First-principles data

- Ga4PBi2Sb (space group P-42m): HSE06 hybrid DFT (remark: doubtful: it includes the strain energy of another functional's geometry) Ga4PBi3–Ga4PSb3 mixing energy (P-43m endmembers as reference) 4.809 meV per atom